First-principles data

Q: What does r2SCAN give for SnSeO in P3_1, no. 144 (+1% biaxial strain in the (0001) plane, other dimensions held)?
A: The directionally averaged hole effective mass (harmonic mean) is 1.399 m_0, the total energy per atom referenced to zero strain is 0.436 meV atom⁻¹ and the average in-plane stress (σxx + σyy)/2 (tensile > 0) is 0.431 GPa.